{"compound": "Pb3SnSe4", "space_group": "R-3m, #166", "method": "DFT-LDA", "remark": "doubtful: it includes the strain energy of another functional's geometry", "energy of formation [eV per atom]": -0.56}
{"compound": "YNi2Al", "space_group": "P4/mmm, #123", "method": "optB86b-vdW", "remark": "doubtful: it includes the strain energy of another functional's geometry", "energy of formation [eV per atom]": -0.44}
{"compound": "Mg4RhNi", "space_group": "I422, #97", "method": "DFT (PBEsol)", "energy of formation [eV per atom]": -0.25}
{"compound": "SrLuZn2Si2", "space_group": "P-3m1, #164", "method": "r2SCAN meta-GGA", "energy of formation [eV per atom]": -0.56}
{"compound": "HfTiC2", "space_group": "P4/mmm", "method": "DFT (PBEsol)", "energy of formation [eV per atom]": -0.91}
{"compound": "SnMoSe4", "space_group": "Cm, #8", "method": "DFT-LDA", "energy of formation [eV per atom]": -0.29}
{"compound": "SrAuSF", "space_group": "P4/nmm, #129", "method": "r2SCAN meta-GGA", "energy of formation [eV per atom]": -2.10}
{"compound": "Ti2Pt", "space_group": "I4/mmm", "method": "MS2", "remark": "doubtful: it includes the strain energy of another functional's geometry", "energy of formation [eV per atom]": -0.71}
{"compound": "CaZn2P", "space_group": "Cm, #8", "method": "r2SCAN meta-GGA", "remark": "doubtful", "energy of formation [eV per atom]": -0.48}
{"compound": "TiNbRu3Ga", "space_group": "Amm2, #38", "method": "MACE-MPA-0 (machine-learned potential)", "energy of formation [eV per atom]": -0.53}
{"compound": "Sc3GeS2", "space_group": "P-3m1, #164", "method": "PET-OMAD-S (machine-learned potential)", "energy of formation [eV per atom]": -1.64}
{"compound": "CsNaCdO2", "space_group": "C2/m, #12", "method": "DFT (PBEsol)", "energy of formation [eV per atom]": -1.17}
{"compound": "RuWP2", "space_group": "P6_3/mmc, #194", "method": "DFT-LDA", "energy of formation [eV per atom]": -0.48}
{"compound": "Ti6ZnGa", "space_group": "Pm-3, #200", "method": "BEEF-vdW", "energy of formation [eV per atom]": -0.20}
{"compound": "RhPt5", "space_group": "C2/m, #12", "method": "HSE06 hybrid DFT", "energy of formation [eV per atom]": 0.00}
{"compound": "NaCd2InSe2S2", "space_group": "Fmm2", "method": "r²SCAN+D4", "energy of formation [eV per atom]": -0.92}